We ran r2SCAN on HSE06 geometries on a C_{Si}-Cl_{C} pair in 4H-CSi (4H, charge state +2, S = 1/2, hexagonal Si and quasi-cubic C sites, approximately Cs symmetry) and found that its spin population summed over all C atoms is 0.69 electrons, its spin population summed over all Cl atoms is 0.02 electrons and its spin population summed over all Si atoms is 0.28 electrons. We ran RPBE//r2SCAN+rVV10 on the reaction 1/2 F2(g) → F(surface) on initially bare Ir(100), after adsorbing 6.8 F per nm² (1.18 nm² cell) (remark: r2SCAN+rVV10 missed its lab check) and found that its mean reaction energy between zero coverage and this coverage is -2.31 eV and its average reaction energy from 3.4 per nm² to this coverage is -2.25 eV.